Task: estimate the r2SCAN result for the HfO3Zn (01-12) surface in R-3c.
Answer: γ_surf 1.3 J/m²

Q: What does r2SCAN give for the Ag3Pd4 (0001) surface in R-3m?
A: The γ_surf is 1.2 J/m².

Task: estimate the r2SCAN+rVV10 result for the (010) surface of Pb8Sn7RuTe16 in Cm (remark: perhaps lowered by a distortion).
Answer: γ_surf 0.4 J/m²

Q: What does r2SCAN+rVV10 give for the CHf2N (10-14) surface in R-3m?
A: The γ_surf is 2.0 J/m².

Task: estimate the r2SCAN result for the CdGa2O6Sn (10-17) surface in R3 (remark: may be polar).
Answer: γ_surf 1.2 J/m²

Task: estimate the r2SCAN result for the (100) surface of Hf15TiO32 in Cm.
Answer: γ_surf 1.3 J/m²

Task: estimate the r2SCAN+rVV10 result for the CaCd4Te5 (10-11) surface in P3m1 (remark: perhaps lowered by a distortion).
Answer: γ_surf 0.4 J/m²

Q: What does r2SCAN+rVV10 give for a (103) slab of holmium(III) telluride (Ho2Te3) in Fddd?
A: The γ_surf is 0.5 J/m².

Task: estimate the r2SCAN result for the O9Sr2V3 (110) surface in Cc.
Answer: γ_surf 0.8 J/m²

Q: What does r2SCAN give for the (11-1) surface of Nd5Ta2O12 in C2/m?
A: The γ_surf is 1.1 J/m².

Task: estimate the r2SCAN result for the AuLi3Nb8O22 (01-1) surface in P1.
Answer: γ_surf 0.8 J/m²

Q: What does r2SCAN+rVV10 give for the Pb2Te3 (11-1) surface in C2/c?
A: The γ_surf is 0.3 J/m².

Q: What does r2SCAN give for the InO6RuSr2 (001) surface in P21/c?
A: The γ_surf is 1.3 J/m².

Task: estimate the r2SCAN+rVV10 result for the Ge4STe3 (21-31) surface in R3m.
Answer: γ_surf 0.4 J/m²

Task: estimate the r2SCAN result for the Cu4Hf3Si2 (30-31) surface in P-62m.
Answer: γ_surf 2.2 J/m²

Task: estimate the r2SCAN result for the B2LaMgNi8 (0001) surface in P6/mmm (non-spin-polarized).
Answer: γ_surf 2.0 J/m²

Q: What does r2SCAN give for the ScSi2Zr2 (110) surface in P4/mbm?
A: The γ_surf is 2.0 J/m².

Task: estimate the r2SCAN result for the Ni3P4Sc2 (112) surface in P-4m2 (non-spin-polarized).
Answer: γ_surf 1.4 J/m²

Task: estimate the r2SCAN+rVV10 result for a (31-1) slab of sodium orthoniobate (Na3NbO4) in C2/m.
Answer: γ_surf 1.0 J/m²

Task: estimate the PBEsol result for the N6Ta5 (20-23) surface in P63/mcm.
Answer: γ_surf 2.4 J/m²

Task: estimate the r2SCAN result for the B2InO6Sc (10-17) surface in R-3.
Answer: γ_surf 1.2 J/m²

Task: estimate the r2SCAN+rVV10 result for a (010) slab of bismuth triazide (Bi(N3)3) in P-1.
Answer: γ_surf 0.2 J/m²

Task: estimate the r2SCAN+rVV10 result for the (100) surface of PbLa2S4 in I-42d.
Answer: γ_surf 0.7 J/m²

Task: estimate the r2SCAN+rVV10 result for the AsLa5Pb2 (201) surface in Pbam.
Answer: γ_surf 0.9 J/m²